crystal; space group; case; theory; remark; nearest-neighbor Cd-P distance (charge state +1) [Å]; Cd dopant offset from the lattice site at q = +1 [Å]
InAl3P4; P-43m, cubic; Cd_In, an ordered alloy; HSE06; this charge state isn't settled; 2.50; 0.08